Computed values

- Ge₂BiSbTe₅ [Cm], (010) slab, 9.1 Å thick film: DFT (PBEsol) ⟨dNN⟩ 2.800 Å, slab thickness d between the centres of the outermost atoms 6.518 Å, separation of the closest pair of atoms 2.702 Å
- hafnium dioxide [Pbca], (001) slab, 10.2 Å thick film: DFT (PBE) ⟨dNN⟩ 2.035 Å, slab thickness d between the centres of the outermost atoms 9.323 Å, separation of the closest pair of atoms 1.956 Å
- La₂FeAlO₆ (lanthanum iron aluminum oxide) [R-3], (11-20) slab, 5.5 Å thick film: DFT (PBE) (remark: not the ground state) ⟨dNN⟩ 1.966 Å, slab thickness d between the centres of the outermost atoms 4.726 Å, separation of the closest pair of atoms 1.820 Å
- NbVAs₄ (niobium vanadium arsenide) [Cm], (010) slab, 10.1 Å thick film: DFT (PBE) ⟨dNN⟩ 2.536 Å, slab thickness d between the centres of the outermost atoms 8.581 Å, separation of the closest pair of atoms 2.419 Å
- CsCl-type LaZn [Pm-3m], (110) slab, 8.0 Å thick film: DFT (PBE) ⟨dNN⟩ 3.175 Å, slab thickness d between the centres of the outermost atoms 5.147 Å, separation of the closest pair of atoms 3.161 Å
- gold, (311)-oriented slab, thickness ≈ 12 Å, Co substituted for the outermost Au: DFT (PBE) ⟨dNN⟩ 2.718 Å, thickness between the outermost atoms 10.38 Å, substituent–host NN distance in the slab 2.608 Å
- Mo6C5 [C2/m], (110) surface, 8.8 Å film: DFT (PBEsol) ⟨dNN⟩ 2.004 Å, slab thickness d between the centres of the outermost atoms 7.422 Å, separation of the closest pair of atoms 1.943 Å
- ScAlN₂ (scandium aluminum nitride) [P3m1], (11-20) slab, 10.0 Å thick film: DFT (PBEsol) ⟨dNN⟩ 1.905 Å, slab thickness d between the centres of the outermost atoms 8.587 Å, separation of the closest pair of atoms 1.811 Å
- InGaNSb [R3m], (11-20) surface, 9.7 Å film: DFT (PBEsol) ⟨dNN⟩ 2.145 Å, slab thickness d between the centres of the outermost atoms 9.005 Å, separation of the closest pair of atoms 1.848 Å
- B₂NP [R3m], (11-20) slab, 4.3 Å thick film: DFT (PBEsol) ⟨dNN⟩ 1.610 Å, slab thickness d between the centres of the outermost atoms 3.604 Å, separation of the closest pair of atoms 1.447 Å
- Ni₂InBi intermetallic [Pmn2₁], (100) slab, 6.1 Å thick film: DFT (PBE) ⟨dNN⟩ 2.581 Å, slab thickness d between the centres of the outermost atoms 4.616 Å, separation of the closest pair of atoms 2.484 Å
- RuIr intermetallic, (0001)-oriented slab, thickness ≈ 9 Å, indexed as {0001} in the underlying hexagonal cell, Co substituted for the outermost Ir: DFT (PBEsol) ⟨dNN⟩ 2.489 Å, thickness between the outermost atoms 5.940 Å, substituent–host NN distance in the slab 2.489 Å
- NbReSi₄ (niobium rhenium silicide) [C2/m], (100) slab, 11.9 Å thick film: DFT (PBE) ⟨dNN⟩ 2.529 Å, slab thickness d between the centres of the outermost atoms 10.83 Å, separation of the closest pair of atoms 2.417 Å
- GeSiO₄ [Cmmm], (010) slab, 15.3 Å thick film: DFT (PBEsol) ⟨dNN⟩ 1.801 Å, slab thickness d between the centres of the outermost atoms 14.63 Å, separation of the closest pair of atoms 1.700 Å
- NaLaO2 [I41/amd], (110) surface, 10.2 Å film: DFT (PBE) ⟨dNN⟩ 2.301 Å, slab thickness d between the centres of the outermost atoms 8.248 Å, separation of the closest pair of atoms 2.241 Å
- zirconium titanate [I-4m2], (100) slab, 3.9 Å thick film: DFT-LDA ⟨dNN⟩ 1.887 Å, slab thickness d between the centres of the outermost atoms 3.145 Å, separation of the closest pair of atoms 1.777 Å